How well do first-principles methods describe Pd2CuSn (Pmmm)?

Density
- calculated, DFT-r2SCAN: 10.61 g/cm³
- expt.: 11.1 g/cm³ (cabriite)